DFT results

r²SCAN+rVV10 run on Hf3Cd2S8 [P4332] finished: formation energy = -1.43 eV/atom
r²SCAN run on ilmenite NaBiO3 [R-3] finished: formation energy = -1.28 eV/atom
r²SCAN+D4 run on Sc4Se3SCl4 [P3m1] finished: formation energy = -2.18 eV/atom
r²SCAN+rVV10 run on IrCuTe4 [R-3], NSP calculation finished: formation energy = -0.18 eV/atom
r²SCAN run on ZnMgAgF5 [C2/c] finished: formation energy = -2.66 eV/atom
r²SCAN+rVV10 run on Al3In4LiAs6Te2 [P-4] finished: formation energy = -0.53 eV/atom
r²SCAN+rVV10 run on Ga17In18MnAs35Se [Pm] finished: formation energy = -0.38 eV/atom
r²SCAN run on LaAl3C3 [Pnma] finished: formation energy = -0.27 eV/atom
r²SCAN run on Ni3Co10Si30 [R-3m] finished: formation energy = -0.35 eV/atom
r²SCAN run on Be3Co4Ge [Im-3m] finished: formation energy = -0.18 eV/atom
r²SCAN+rVV10 run on SbO(AsO4) [P21/c] finished: formation energy = -1.42 eV/atom
r²SCAN run on Fe2ZrSi2 [I4/mmm] finished: formation energy = -0.56 eV/atom
r²SCAN+rVV10 run on Cs2S4O13 [C2/c] finished: formation energy = -1.59 eV/atom
PBEsol run on Co2GaGe2 [P-3m1] finished: formation energy = -0.28 eV/atom
r²SCAN run on W5Mg3Na2N10 [R3m] finished: formation energy = -0.88 eV/atom
r²SCAN+rVV10 run on ZnCs2Se2 [I4/mmm] finished: formation energy = -1.10 eV/atom